Simulation summary

Calculations on TaCuGe2 (space group #123) with MS1 yield a N(E) within ~0.2 eV of E_F of 0.509 states/eV per atom and an average band velocity magnitude at E_F of 6.012 10⁵ m/s.

With mBEEF, we obtain for VSiSb (space group #129) (in the unit cell of NbSiSb) a N(E) within ~0.2 eV of E_F of 0.227 states/eV per atom.

Calculations on 1T-niobium diselenide (sheared by +3.6% between the [11-20] and [0001] axes) with DFT-LDA yield a N(E) within ~0.2 eV of E_F of 0.641 states/eV per atom and an average band velocity magnitude at E_F of 4.337 10⁵ m/s.

With r²SCAN+rVV10, we obtain for Lu3GaAlN5 (space group I4mm) (on the lattice of Sc3GaAlN5) a N(E) within ~0.2 eV of E_F of 0.015 states/eV per atom.

With r2SCAN meta-GGA, we obtain for ordered Ti0.5Zr0.5B (space group #38) a N(E) within ~0.2 eV of E_F of 0.631 states/eV per atom, an average band velocity magnitude at E_F of 3.441 10⁵ m/s, a directionally averaged bare plasma frequency of 4.532 eV and a direction-averaged resistivity scaling figure of merit (ρ_0λ) of 10.24 10⁻¹⁶ Ω m².

Calculations on Si5C (space group #156) (under 2 GPa pressure) with DFT (PBEsol) yield a N(E) within ~0.2 eV of E_F of 0.149 states/eV per atom.

Calculations on Hf3NbCN3 (space group P3m1) with v2-sregTM yield a N(E) within ~0.2 eV of E_F of 0.230 states/eV per atom.

Calculations on MoSi2-type Au2Al (+3% biaxial strain parallel to (110)) with mBEEF yield a N(E) within ~0.2 eV of E_F of 0.216 states/eV per atom, an average band velocity magnitude at E_F of 12.29 10⁵ m/s and a ⟨σ_∥⟩ (tension positive) of 4.333 GPa.

Calculations on ScCd2 (space group #191) with LDA+SOC yield a N(E) within ~0.2 eV of E_F of 0.782 states/eV per atom and an average band velocity magnitude at E_F of 4.658 10⁵ m/s.

Calculations on Ta3Ir5 (space group #38) (under 3 GPa pressure) with r2SCAN meta-GGA yield a N(E) within ~0.2 eV of E_F of 0.503 states/eV per atom.

With HSE06 hybrid DFT, we obtain for KNi2Se2 (space group I4/mmm) (at 8 GPa) a N(E) within ~0.2 eV of E_F of 0.605 states/eV per atom.

Calculations on PbPtO4 (space group Cmmm) with r²SCAN+rVV10 yield a N(E) within ~0.2 eV of E_F of 0.145 states/eV per atom.

With LDA (VWN), we obtain for FePt2Cu (space group P4/mmm) a N(E) within ~0.2 eV of E_F of 0.678 states/eV per atom, an average band velocity magnitude at E_F of 4.830 10⁵ m/s, a spin polarisation of the electronic states near the Fermi level of -22.61 % and a largest on-site spin moment of 2.910 μB.

Calculations on La3AlO (space group #221) (sheared by +3.38% between the [110] and [001] axes) with DFT (PBEsol) yield a N(E) within ~0.2 eV of E_F of 0.628 states/eV per atom, an E_strained − E_unstrained of 2.794 meV/atom and a shear component of the stress tensor of 1.146 GPa.

With DFT-LDA, we obtain for RuNi2Cu (space group #187) (+1% equibiaxial strain in (11-20), other strain components zero) a N(E) within ~0.2 eV of E_F of 1.103 states/eV per atom and an average band velocity magnitude at E_F of 3.138 10⁵ m/s.

Calculations on CdHfAs2 (space group #166) (in the unit cell of MgHfAs2) with r2SCAN meta-GGA yield a N(E) within ~0.2 eV of E_F of 0.194 states/eV per atom and an average band velocity magnitude at E_F of 5.221 10⁵ m/s.